- Bi4O11Ta2 [P-1]: r²SCAN, without spin-orbit coupling, averaged at 300 K average hole effective mass 5.09 m_e
- Ge38I8NbSb7 [R3]: r²SCAN, without spin-orbit coupling, averaged at 300 K, over all directions average hole effective mass 1.88 m_e